We ran r²SCAN on vacancy-mediated migration of sodium in Ti₂AlN [No. 194] (substitutional on the Al site, paired with V_Al) and found that its magnetic moment of Na (at the transition state) is 0 μB, its relaxation volume (at the transition state) is 10.3 Å³, its shortest Na-Ti distance (at the transition state) is 2.82 Å and its shortest Na-Al distance (at the transition state) is 2.95 Å.

When Naᵢ diffusion in Ta₂AlC [No. 194] is calculated with r²SCAN, the magnetic moment of Na (at the transition state) is 0 μB, the relaxation volume (at the transition state) is 16.5 Å³, the shortest Na-Al distance (at the transition state) is 2.40 Å and the shortest Na-Ta distance (at the transition state) is 2.65 Å.